{"formula": "polar orthorhombic HfO₂", "sg": "Pca2₁", "case": "La–vacancy defect pair (LaHf–VO), charge 0, spin 1/2, on the O site with 3 Hf at a mean 2.10 Å, about C1 symmetry, nucleus: O with 3 Hf at 2.03 to 2.24 Å, 4.01 Å from the atom with the most spin", "xc": "HSE", "remark": "the electron may be partly the host's own", "isotropic ¹⁷O hyperfine constant A_iso [MHz]": -7.50, "¹⁷O anisotropic HFCC A_aniso (A∥ = A_iso + 2A_aniso) [MHz]": -1.96, "¹⁷O quadrupole coupling constant [MHz]": 1.81, "EFG asymmetry parameter η": 0.47, "local spin population from Voronoi analysis [electrons]": 0.035, "N_s↑ − N_s↓ in the atom's PAW sphere [electrons]": 0.001}
{"formula": "monoclinic ZrO2", "sg": "P21/c", "case": "Ni on Zr's site, charge -2, spin 1, about C1 symmetry, nucleus: O with 2 Zr at 2.00 to 2.03 Å and 1 Ni at 2.04 Å, 2.04 Å from the atom with the most spin", "xc": "r²SCAN on HSE06 geometries", "remark": "in a test radical the isotropic part was over 25% off the all-electron value", "isotropic ¹⁷O hyperfine constant A_iso [MHz]": -21.8, "¹⁷O anisotropic HFCC A_aniso (A∥ = A_iso + 2A_aniso) [MHz]": -6.32}